Within DFT (r2SCAN), LaY6Pd3 (#36) is found to have a calculated E_g of 0.00 eV.